First-principles data

orthorhombic HfAl3Si (No. 63); DFT-r2SCAN; magnetic moment per atom: 0.00 μB/atom